| Formula | Space group | Case | Functional | Remark | Average electron effective mass [m_0] |
|---|---|---|---|---|---|
| In4GeO8 | C2/m | - | r2SCAN | - | 0.23 |
| monoclinic RbKAuP | P21/m, #11 | - | LDA | - | 0.24 |
| orthorhombic BeZnBr4 | I222, #23 | - | LDA | - | 0.52 |
| CuAg3Br4 | P-43m | - | r²SCAN+D3(BJ) | - | 0.22 |
| Y2AsPSe8 | C2 | - | HSE06+D3(BJ) | - | 0.77 |
| monoclinic MgGeO3 | P21/m, #11 | - | rVV10 | - | 0.35 |
| rhombohedral K2AlTlI6 | R3, #146 | - | r2SCAN | - | 0.53 |
| cubic NbIrPb | F-43m, #216 | - | LDA | - | 0.23 |
| orthorhombic In2Ga3BN6 | Pmm2, #25 | - | r2SCAN | - | 0.16 |
| In2SnCl2Br2 | C2/m | - | LDA | - | 0.43 |
| monoclinic ScAsO4 | P21/c, #14 | - | mTASK | - | 0.56 |
| orthorhombic BeCdSSe | Pmc21, #26 | - | PBEsol | - | 0.19 |
| orthorhombic CdZrO3 | Pnma, #62 | - | optB88-vdW | - | 0.36 |
| monoclinic Rb2AuAgTe2 | C2/m, #12 | - | mTASK | - | 0.64 |
| monoclinic Mg2TaN3 | C2/c, #15 | - | MN15-L | - | 0.57 |
| orthorhombic BaMgS2 | Cmcm, #63 | - | PBEsol | - | 0.47 |
| orthorhombic ordered Cs0.5Rb0.5Na2CuS2 | Cmmm, #65 | - | r2SCAN | - | 0.38 |
| cubic LiYPdSn | F-43m, #216 | - | BEEF-vdW | doubtful: the gap is so narrow that the bands may be inverted | 0.64 |
| tetragonal Ca2AgInTe4 | I-42m, #121 | - | LMBJ | - | 0.32 |
| BaCa3H4N4 | I4mm | - | r2SCAN | - | 0.35 |
| HgAs2 | Pna21 | - | HISS | - | 0.14 |
| cubic LiBeZrAu | F-43m, #216 | - | SCAN+rVV10 | - | 1.03 |
| CsNaLiSb | R3m | - | PBEsol | doubtful: the gap is so narrow that the bands may be inverted | 0.11 |
| BaSbO3 | R-3 | - | LDA | - | 0.28 |
| rhombohedral ordered In0.625Al0.375P | R3m, #160 | - | PBEsol | doubtful | 0.11 |
| Ba2AuAs | R-3m | - | r2SCAN | - | 0.31 |
| rhombohedral CsYSeTe | R3m, #160 | - | r2SCAN | - | 0.53 |
| tetragonal ordered ZnSe0.25S0.5Te0.25 | I-4, #82 | - | r2SCAN | - | 0.16 |
| rhombohedral RbAg2RhF6 | R-3, #148 | - | SCAN+rVV10 | - | 0.57 |
| trigonal ordered In0.5Al0.5N | P3m1, #156 | uniaxially strained by +0.5% along [0001] | vdW-DF-cx | - | 0.16 |
| rhombohedral CaSn2N2 | R-3m, #166 | - | r²SCAN+rVV10 | - | 1.13 |
| trigonal Al4NP3 | P3m1, #156 | - | r²SCAN+rVV10 | - | 0.23 |